Calculated properties

Within LDA + Landauer transport, the (10-15)[1-210] symmetric tilt GB in hcp Ti (remark: the same calculation in r2SCAN missed its lab check; its magnetic state is unsure) is found to have a specific resistance of 1.86 fΩ m², a mean probability of electron backscattering at the interface of 57.0 % and an area-normalized Landauer conductance of 0.3064 ×10¹⁵ S/m².

The etch step SOCl2(g) → Cl (on 1 Ga) + SOCl (on 1 As) (SOCl2 breaking its S-Cl bond) on clean GaAs(110) (in-plane cell area of 1.35 nm²) was studied in HSE06-D3(BJ)//r2SCAN+rVV10 (remark: not checked against measurements), where its reactant adsorption energy (negative if bound) equals -0.73 eV and its ΔE_rxn from isolated reactants to product equals -1.85 eV.

Within RPBE, Mn/Mg(0001) (single adatom) (remark: the same calculation in r2SCAN+rVV10 missed its lab check on barriers) is found to have a ΔE_hop, easy direction of 0.011 eV.

solid Ag3(C5HF6N2)3 (C5HF6N2 has SMILES FC(F)(F)c1cc(C(F)(F)F)[n-]n1) (type: molecular crystal, space group: P-1, Z (primitive): 2, model: ordered (actual crystal disordered)) was studied in rev-vdW-DF2, where its volumetric mass density equals 2.723 g/cm3 and its lowest optical phonon frequency at Γ equals 18 cm^-1.